DFT results

Formula; Space group; Theory; Result
rhombohedral C19H9F6O3P; R-3c; hybrid DFT (HSE06); calculated band gap 2.57 eV
C10H19N2O4P; P21; hybrid DFT (HSE06); "calculated minimum vertical gap between the valence and conduction bands 6.42 eV; calculated band gap including spin-orbit coupling 6.39 eV"
rhombohedral NaV(SO4)2; R-3; hybrid DFT (HSE06); max abs(m) in V atomic spheres 1.58 Bohr magnetons
Y5ScCu6; Immm; DFT (r2SCAN); "average Bader volume of Y 16.6 Å^3; average Bader volume of Sc 12.2 Å^3; average Bader volume of Cu 24.3 Å^3"